## GaN (0001) face covered with adsorbed hydrogen, reaction B(C2H5)3(g) + H* → B(C2H5)2* + C2H6(g) (exchange with a surface group; the molecule's C atom bonds to the surface group's H atom, and the rest of the molecule stays on the surface) at a surface Ga atom, fractional H surface coverage 0.75, slab supercell with 1.05 nm² surface area per side
transition-state theory on HSE06-D3(BJ)//r²SCAN+rVV10 results
remark: not checked against measurements; a lower path may exist
log10 of the rate coefficient in s⁻¹ for crossing the barrier out of the adsorbed state at 700 °C: 3.7
log10 of the rate coefficient in s⁻¹ for crossing the barrier out of the adsorbed state at 900 °C: 5.2
log10 of the rate coefficient in s⁻¹ for crossing the barrier out of the adsorbed state at 1100 °C: 6.2

## amorphous SiO2 surface with 4.1 OH groups per square nanometer, reaction (O)2GaMe* + H2O → (O)2Ga(OH)* + CH4 (co-reactant's ligand exchange; following O-H* + GaMe3 → O-GaMe2* + CH4 and then O-H* + O-GaMe2* → (O)2GaMe* + CH4; the grafted Ga is bonded to two O of the surface), 1.45 nm² surface cell
transition-state theory on HSE06-D3(BJ)//r²SCAN+rVV10 results
remark: r2SCAN+rVV10 missed its lab check on barriers; one patch of a glass that a learned potential made
common logarithm of the rate coefficient in s⁻¹ for reaction from the adsorbed state at T = 400 °C: 0.8

## Si(100)-(2×1), with one H on each dimer atom, reaction Si-H* + B(OiPr)3 → Si-B(OiPr)2* + iPrOH (ligand exchange on a hydrogen-ended surface), 1.18 nm² cell
transition-state theory on r²SCAN+rVV10 results
remark: not checked against measurements
common logarithm of the rate coefficient in s⁻¹ for reaction from the adsorbed state at T = 100 °C: -15.4
common logarithm of the rate coefficient in s⁻¹ for reaction from the adsorbed state at T = 200 °C: -9.4
common logarithm of the rate coefficient in s⁻¹ for reaction from the adsorbed state at T = 300 °C: -5.5
common logarithm of the rate coefficient in s⁻¹ for reaction from the adsorbed state at T = 400 °C: -2.8

## bare p(2×2) reconstruction of Ge(100), dimers buckled, reaction InMe2* → InMe* + Me* (further dissociation; following InMe3 → InMe2* + Me*; the grafted In is bonded to two Ge of the surface), surface cell area 1.28 nm²
transition-state theory on HSE06-D3(BJ)//r²SCAN+rVV10 results
remark: not checked against measurements
log k (base 10, s⁻¹), 100 °C: 8.2
log k (base 10, s⁻¹), 200 °C: 9.1
log k (base 10, s⁻¹), 300 °C: 9.8
log k (base 10, s⁻¹), 400 °C: 10.2

## Si0.5Ge0.5(100)(2×1) with two H per dimer (one on each atom), etch step (*Ge)(*Si)Ge(OH)2 + H2O(g) + H2O(g) → (*Ge)Ge(OH)3 + *SiH + H2O(g) (H2O breaking the Ge-Si back bond, with a second H2O as the proton's relay; once the site has reacted with 1 H2O), reactive Ge, pre-reaction bond lengths O 1.79, O 1.80, Si 2.40, Ge 2.44 Å, 2.40 Å bond broken, 1.22 nm² supercell
transition-state theory on RPBE//r²SCAN+rVV10 results
remark: r2SCAN+rVV10 missed its lab check on barriers; a lower path may exist; one random arrangement of the alloy
common logarithm of the rate coefficient in s⁻¹ for crossing the barrier from the adsorbed state at 25 °C: -27.3
common logarithm of the rate coefficient in s⁻¹ for crossing the barrier from the adsorbed state at 250 °C: -10.8
common logarithm of the rate coefficient in s⁻¹ for crossing the barrier from the adsorbed state at 600 °C: -1.9

## β-Si3N4(10-10) with 4.5 NH2 and 4.5 NH per nm², etch step (*N)2SiF2 + HF(g) + HF(g) → (*N)SiF3 + *NH + HF(g) (HF breaking the Si-N back bond, with a second HF as the proton's relay; once the site has reacted with 1 HF), 1.32 nm² cell
transition-state theory on rev-vdW-DF2//r²SCAN+rVV10 results
remark: r2SCAN+rVV10 missed its lab check on barriers; a higher saddle may lie on the way; a proton is already shared or passed in the adsorbed state
common logarithm of the rate coefficient in s⁻¹ for crossing the barrier from the adsorbed state at 25 °C: -21.1
common logarithm of the rate coefficient in s⁻¹ for crossing the barrier from the adsorbed state at 250 °C: -6.6
common logarithm of the rate coefficient in s⁻¹ for crossing the barrier from the adsorbed state at 600 °C: 1.1

## bare InN(10-10), reaction CBr4(g) → CBr3* + Br* (dissociative adsorption; CBr3 goes to the In atom and Br to the N atom) at two bonded surface atoms (bare In and bare N), surface cell area 1.61 nm²
transition-state theory on r²SCAN+rVV10 results
remark: this method missed its lab check on barriers
log10 of the rate coefficient in s⁻¹ for crossing the barrier out of the adsorbed state at 400 °C: 8.6
log10 of the rate coefficient in s⁻¹ for crossing the barrier out of the adsorbed state at 550 °C: 9.3
log10 of the rate coefficient in s⁻¹ for crossing the barrier out of the adsorbed state at 700 °C: 9.9